Calculated properties

At the DFT-HSE06 level, LuScCF2 [C2/m] shows a volume of 13.3 Å³ per atom.

According to vdW-DF2, AlGaS3 [Cc] has a formation energy of -1.04 eV per atom.

According to DFT-PBEsol, Cd3Hg3S5Te [Cm] has a lattice constant a of 7.289 Å, a lattice constant b of 12.63 Å and a lattice constant c of 6.879 Å.

According to BEEF-vdW, the (11-20) facet of Zr2SbP [P63/mmc] (9.5 Å slab) has a work function of 4.27 eV.

At the DFT-PBEsol level, Nb2VMo [F-43m] (remark: without LO-TO splitting) shows a highest zone-center phonon of 258 cm⁻¹.

According to r2SCAN+D3(BJ)-ATM, Hg substituting for Zn (site 2 of 2) in Zn3Ta2O8 [C2/c] (1 in 6) has a substitution energy of 3.09 eV.

According to Stillinger-Weber (force field), the (010) facet of Cd3S2Te [Fdd2] (19.2 Å slab) has a surface energy of 0.74 J/m².

According to PET-OMat-S (machine-learned potential), CoAg [P-3m1] has a shear modulus (Hill average) of 35.51 GPa, a Young's modulus (Hill average) of 97.21 GPa, an elastic constant C11 of 194.9 GPa, an elastic constant C12 of 115.7 GPa, an elastic constant C13 of 77.23 GPa and an elastic constant C33 of 187.4 GPa.

According to DFT (LDA), the (10-11) facet of LiSnAs [R-3m] (7.2 Å slab) has a calculated smallest direct gap of 0.269 eV.

At the DFT-HSE06 level, YTaO4 [I41/amd] shows an electron effective mass of 0.58 electron masses.

At the DFT-r2SCAN level, Mg2Ge2PSb3 [C2] shows an elastic Debye temperature of 255.1 K.

According to DFT-PBEsol, the (100) facet of LiZnPO4 [I-4] (7.1 Å slab) has an ionization energy of 7.68 eV.

At the DFT-PBEsol level, Zr3O4 [Fmmm] shows a reflectance at 589 nm of 70.71 %, a refractive index at 589 nm of 1.624, an extinction coefficient at 589 nm of 3.910, a refractive index at 193 nm of 2.105 and an extinction coefficient at 193 nm of 0.645.

At the DFT-r2SCAN level, the (010) surface of Ti5V3C2N2 [Cm] (6.8 Å film) shows a surface energy of 2.46 J/m².

At the DFT-PBEsol level, the (010) facet of Ge5Si [P21/m] (H-passivated thin film, t = 4.0 Å) shows an electron affinity of 2.97 eV.

At the DFT-HSE06 level, I at the Te position in La3RuTe [C2/m] (1 in every 6 substituted) (remark: doubtful: the cells may differ in a second way, such as a distortion that only some of them made, so their differences needn't come from the stated change) shows a density of states within about 0.4 eV of the Fermi level of 0.559 states/eV per atom.

According to optB88-vdW, SrPdZn [Pnma] has a density of states within about 0.4 eV of the Fermi level of 0.407 states/eV per atom.

At the DFT-PBEsol level, the (110) surface of PtNi8 [I4/mmm] (10.6 Å film) shows a density of states within about 0.2 eV of the Fermi level of 1.628 states/eV per atom, a spin polarisation near the Fermi level of -75.63 % and a largest spin moment on one atom of 0.764 μB.

According to DFT-PBEsol, Mg2AgAuIn2Te6 [P1] has a volume of 33.0 Å³ per atom.

At the PBEsol+DMFT level, Cd at the Al position in Mn2CoAl [F-43m] (1 in every 8 substituted) shows a largest lasting moment of a d shell in the paramagnet of 3.265 μB and a largest instantaneous moment of a d shell of 3.492 μB.

At the DFT-r2SCAN level, the (11-20) facet of Ti2InN [R3m] (4.6 Å slab) shows a density of states within about 0.2 eV of the Fermi level of 0.448 states/eV per atom.

At the DFT-PBEsol level, the (110) facet of HgGeSe [Pmn21] (9.9 Å slab) shows a calculated smallest direct gap of 0.791 eV.

At the DFT-HSE06 level, the (010) facet of Ca2SiS4 [Fddd] (11.9 Å slab) shows an electron affinity of 2.94 eV.

According to DFT-r2SCAN, a neutral Co monovacancy in W2Ru5Co [Amm2] (32-atom supercell) has a density of states within about 0.4 eV of the Fermi level of 0.853 states/eV per atom.